Simulation summary

1. the reaction cyclo[CH(SiCl2)CHCHCHCH]* → cyclo[CH(SiCl)CHCHCHCH]* + Cl* on Ru/Si-terminated CsCl-type RuSi(110): RPBE//rev-vdW-DF2 activation barrier relative to the adsorbed reactant 0.69 eV
2. CH3CC(ads) → CH2CC(ads) + H(ads) on the Co(0001) surface: RPBE//rev-vdW-DF2 activation barrier relative to the adsorbed reactant 0.93 eV
3. elementary step Mo(CH2CHCH2)3(CH2CHCH)* + * → Mo(CH2CHCH2)3* + CH2CHCH* on Mo(110): rev-vdW-DF2 (remark: this method missed its lab check; the barrier may be far too high, as the path may not begin at the reactant's lowest pose; only an estimate, as no saddle converged) activation barrier relative to the adsorbed reactant 1.57 eV
4. surface reaction CH3CHCH* → CH2CHCH* + H* on the Si-terminated IrSi(011) surface (axes b < a < c): RPBE//rev-vdW-DF2 activation barrier relative to the adsorbed reactant 1.01 eV
5. reaction acac* → CH3C(CH)O* + CH3CO* on Cu(111), acac: acetylacetonate: RPBE//rev-vdW-DF2 activation barrier relative to the adsorbed reactant 1.49 eV
6. CH2CH(CH2)O(ads) → CH2CH(CH)O(ads) + H(ads) on the Ir(111) surface: optB88-vdW//rev-vdW-DF2 (remark: the same calculation in rev-vdW-DF2 missed its lab check) activation barrier relative to the adsorbed reactant 0.91 eV
7. bond scission of adsorbed SiCl3N(CH3)2 that gives N(CH3)2* and SiCl3* on the Si-terminated (111) surface of CoSi2: rev-vdW-DF2 (remark: this method missed its lab check; only an estimate, as no saddle converged) activation barrier relative to the adsorbed reactant 1.15 eV, transition-state level on the energy profile, with the gas-phase reactant as zero 0.51 eV
8. the reaction cyclo[C(C(CH)(CH3))CHCHC(CH3)CHCH]* → cyclo[C(C(C)(CH3))CHCHC(CH3)CHCH]* + H* on Ru(0001): RPBE//rev-vdW-DF2 activation barrier relative to the adsorbed reactant 0.37 eV
9. SiHF3(ads) → SiHF2(ads) + F(ads) on the Rh(211) surface: rev-vdW-DF2 (remark: this method missed its lab check; it probably has a faster way to split; DFT didn't follow the whole path) activation barrier relative to the adsorbed reactant 0.63 eV, transition-state level on the energy profile, with the gas-phase reactant as zero 0.41 eV
10. hydrogen loss from adsorbed CH3C (CH3C* → CH2C* + H*) on the Mo/Si-terminated (110) slab of tetragonal MoSi2: optB88-vdW//rev-vdW-DF2 (remark: the same calculation in rev-vdW-DF2 missed its lab check) activation barrier relative to the adsorbed reactant 0.62 eV
11. breakup of surface-bound HCO into an adsorbed CO fragment and one hydrogen adatom on the scandium/silicon-terminated (010) face of ScSi (c the shortest axis, b the longest): r2SCAN+rVV10//rev-vdW-DF2 (remark: the same calculation in rev-vdW-DF2 missed its lab check; the program warned about an electronic state) activation barrier relative to the adsorbed reactant 0.74 eV
12. NH2(a) → NH(a) + H(a) step on the C49-TiSi2(021) slab terminated by Si (bulk cell with a < c < b): RPBE//rev-vdW-DF2 activation barrier relative to the adsorbed reactant 1.29 eV
13. Al(C2H5)I2* → AlI2* + C2H5* on the Al-terminated γ-TiAl (110) surface: RPBE//rev-vdW-DF2 (remark: the saddle has no imaginary mode on a rigid slab) activation barrier relative to the adsorbed reactant 0.33 eV, transition-state level on the energy profile, with the gas-phase reactant as zero -0.65 eV